Task: estimate the r2SCAN on HSE06 geometries result for a substitutional cobalt impurity at the silicon site (CoSi) in 3C-SiC (3C polytype, charge -2, spin 3/2, about Td symmetry, nucleus: C with 3 Si at 1.82 Å and 1 Co at 2.02 Å, 2.02 Å from the atom with the most spin, mean of 4 alike).
Answer: atomic spin population (Voronoi partitioning) 0.077 electrons